Formula & Functional & Remark & Result \\
\hline
non-crystalline Si0.64Na0.23P0.07Ba0.06O1.63 & r2SCAN+rVV10 & a learned potential made the glass & volumetric mass density 2.580 g/cm3; elastic modulus (E) 51.8 GPa; mean cationic coordination number ⟨CN⟩ 4.43; mean bond length 1.935 Å; energy of formation from the elements -2.85 eV atom⁻¹ \\
non-crystalline Hf0.61Al0.27Zr0.12O1.86 & r²SCAN & a learned potential made the glass & dielectric constant κ (static) 17.9 \\
non-crystalline Ge0.05Se0.19S0.76 & r2SCAN with HSE06's shift & a learned potential made the glass & index of refraction (n) for 1550 nm light 2.134 \\
non-crystalline Si0.59Ba0.28Mg0.13O1.59 & r2SCAN+rVV10 & a learned potential made the glass & volumetric mass density 3.570 g/cm3; elastic modulus (E) 55.6 GPa; mean cationic coordination number ⟨CN⟩ 5.05; mean bond length 2.160 Å; energy of formation from the elements -3.11 eV atom⁻¹ \\
non-crystalline Ba0.38Te0.62O1.62 & r2SCAN+rVV10 & a learned potential made the glass & volumetric mass density 5.342 g/cm3; elastic modulus (E) 35.9 GPa; mean cationic coordination number ⟨CN⟩ 5.26; mean bond length 2.428 Å; energy of formation from the elements -1.84 eV atom⁻¹ \\
non-crystalline Y0.68Ti0.32O1.66 & r²SCAN & a learned potential made the glass & dielectric constant κ (static) 21.5 \\
non-crystalline Si0.19Sb0.27Se0.54 & r²SCAN & a learned potential made the glass & dielectric constant κ (static) 14.6 \\
non-crystalline Zn0.69Sn0.24Al0.07O1.28 & r²SCAN & a learned potential made the glass & dielectric constant κ (static) 14.1 \\
non-crystalline silicon yttrium magnesium titanium oxynitride (Y/(Si+Y+Mg+Ti) = 0.28, Mg/(Si+Y+Mg+Ti) = 0.2, Ti/(Si+Y+Mg+Ti) = 0.08, N/(N+O) = 0.36) & a learned potential & - & volumetric mass density 3.686 g/cm3; number density (ρ_N) 79.20 atoms/nm³; mean cationic coordination number 4.981 \\
non-crystalline Al0.84Sc0.11Ta0.05O1.55 & r²SCAN & a learned potential made the glass & dielectric constant κ (static) 11.8 \\
amorphous Si68P21Ba6Na5 oxide & r2SCAN+rVV10 & a learned potential made the glass & volumetric mass density 2.464 g/cm3; elastic modulus (E) 47.0 GPa; mean cationic coordination number ⟨CN⟩ 4.17; mean bond length 1.743 Å; energy of formation from the elements -2.82 eV atom⁻¹ \\
non-crystalline aluminum lutetium zirconium oxynitride (Lu/(Al+Lu+Zr) = 0.41, Zr/(Al+Lu+Zr) = 0.08, N/(N+O) = 0.5) & r2SCAN+rVV10 & a learned potential made the glass & volumetric mass density 6.307 g/cm3; elastic modulus (E) 145 GPa; mean cationic coordination number ⟨CN⟩ 4.78; mean bond length 2.076 Å; energy of formation from the elements -2.43 eV atom⁻¹ \\
amorphous Al50Zr50 oxide & r²SCAN & a learned potential made the glass & dielectric constant κ (static) 15.9 \\
non-crystalline Al0.83Hf0.1Si0.07O1.58 & r²SCAN & a learned potential made the glass & dielectric constant κ (static) 8.99 \\
amorphous As27Ge18Te45.1Se9.9 & r2SCAN+D3 & a learned potential made the glass & form. energy 0.0493 eV atom⁻¹ \\
non-crystalline silicon aluminum oxynitride (Al/(Si+Al) = 0.13, N/(N+O) = 0.43) & r2SCAN with HSE06's shift & a learned potential made the glass & calculated band gap energy by the Tauc method 5.50 eV; index of refraction (n) for 633 nm light 1.740 \\